We ran HSE06 + one-dimensional multiphonon theory on S on N's site next to interstitial H in wurtzite GaN [P63mc] (net spin 0 μB at charge +2 and 1 μB at charge +1) (remark: one charge is never the lowest (negative U); the pair isn't bound at some charges; from an extrapolated curve; such values missed their lab check badly, and real capture can be far faster) and found that its direct multiphonon electron capture cross-section at 150 K, charge state +2 is 2.2e-14 cm².